Computed values

Calculations on Fe_Ni in PdNiGe (P4/nmm, No. 129) (doped with 12.5% iron) with PBEsol yield an average DOS within approximately ±0.4 eV of the Fermi level of 0.375 states/eV per atom.
With r2SCAN, we obtain for P_S in α-NiS (16.7% P doping, -1.5% biaxial strain in the (0001) plane) an average DOS within approximately ±0.4 eV of the Fermi level of 0.606 states/eV per atom.
With r²SCAN+D3(BJ), we obtain for O_F (site 5 of 6) in AuAs₂F₁₂ (P-1, No. 2) (1 in every 24 substituted) an average DOS within approximately ±0.4 eV of the Fermi level of 0.096 states/eV per atom.
With HSE12s, we obtain for Zn_In in Ni3Sn-type Ti₃In (1 in every 6 substituted) an average DOS within approximately ±0.4 eV of the Fermi level of 0.802 states/eV per atom.
Calculations on neutral Sr_Mg in SrMg₂In₉ (P4/mmm, No. 123) (supercell size: 24 atoms) with r2SCAN yield an average DOS within approximately ±0.4 eV of the Fermi level of 0.414 states/eV per atom.
With rev-vdW-DF2, we obtain for neutral V_Ag (10-fold site) in SrAg₈Ga₄ (C2/m, No. 12) (supercell size: 26 atoms) an average DOS within approximately ±0.4 eV of the Fermi level of 0.327 states/eV per atom.
With PBEsol, we obtain for Nb_Zr in Hf₂Zr₂Al₃ (P6/mmm, No. 191) (1 in every 12 substituted) an average DOS within approximately ±0.4 eV of the Fermi level of 0.591 states/eV per atom.
With HISS, we obtain for Zr₄AlFe₁₅Au₄ (R3m, No. 160) (remark: doubtful: the cells may be in different spin or electronic states, so their differences needn't come from the stated change) an average DOS within approximately ±0.4 eV of the Fermi level of 0.300 states/eV per atom, a spin polarization around the Fermi energy of -5.34 % and a highest spin magnetic moment among all atomic sites of 3.115 μ_B.